CH3CH(CH2)CH3-precovered (3.6 nm⁻²), Al-terminated Al3Ti(110) with adsorbed TiCl4, A = 1.4 nm²; RPBE//rev-vdW-DF2 (remark: the same calculation in rev-vdW-DF2 missed its lab check on clean surfaces); chemisorption or physisorption energy (negative if bound) 0.31 eV
bare (001) surface of C54-TiSi2, surface Ti atom (bonded to 8 Si, and to C of the adsorbate; level with the adsorbate-free surface's top heavy atom) beside reacted SiMe3F (split into C3H9Si (on Si and Ti) and F (on Ti)), surface concentration Γ = 0.64 nm⁻²; r2SCAN on r2SCAN+rVV10 geometries (remark: the thin slab distorts; the surface is metastable, as it has a lower form; other products may be lower); ground-state QTAIM charge of Ti 1.26 e; final-state partial charge on Ti from Bader analysis, including the charge of the core hole 0.86 e
LaF3(0001), ligand transfer F* + SiI4 → I* + SiFI3, which hands I to a top La atom (originally bonded to 9 F), 1.33 nm² cell; transition-state theory on rev-vdW-DF2//r2SCAN+rVV10 (remark: r2SCAN+rVV10 missed its lab check on barriers; other bonds change too); log10 of the pseudo-first-order rate constant in s⁻¹ per free site, from the gas at 1 Torr and 150 °C 0.5; log10 of the pseudo-first-order rate constant in s⁻¹ per free site, from the gas at 1 Torr and 250 °C 0.4; log10 of the pseudo-first-order rate constant in s⁻¹ per free site, from the gas at 1 Torr and 350 °C 0.4; log10 of the first-order rate constant in s⁻¹ for reaction of the adsorbed reactant at 150 °C 6.6; log10 of the first-order rate constant in s⁻¹ for reaction of the adsorbed reactant at 250 °C 7.7; log10 of the first-order rate constant in s⁻¹ for reaction of the adsorbed reactant at 350 °C 8.5
Ga-Zn-O in the amorphous phase (Ga:Zn at. ratio 2:1), O atom (bonded to 3 Ga at 1.86 to 1.88 Å) (the 2nd highest in coupling of 3 such), undefected host, quenched structure no. 8; r²SCAN (remark: such values missed their lab check; a learned potential made the glass); ¹⁷O NMR quadrupolar coupling parameter C_Q 5.51 MHz; η (EFG) 0.07